Formula & Space group & Theory & Remark & Hole mass (harmonic mean over directions) [m_e] \\
\hline
Mg4Bi6O13 & Amm2 & DFT-LDA & doubtful & 2.140 \\
Hf2CN4 & P-3m1 & DFT-LDA & - & 1.559 \\
CsNaAuBi & Ama2, no. 40 & GAM & doubtful: the gap is so narrow that the bands may be inverted & 0.588 \\
K$_{2}$Li$_{2}$MgZnTe$_{4}$ & Cm, no. 8 & LAK & - & 0.614 \\
Be2GeTiP4 & I-4 & r2SCAN meta-GGA & doubtful & 1.927 \\
LiZrIrSn & F$\bar{4}$3m, no. 216 & WC & - & 0.655 \\
HgZn$_{7}$S$_{7}$Se & P3m1, no. 156 & r2SCAN meta-GGA & - & 0.418 \\
Rb$_{2}$MgHgF$_{6}$ & Fm$\bar{3}$m, no. 225 & mBEEF & doubtful & 4.399 \\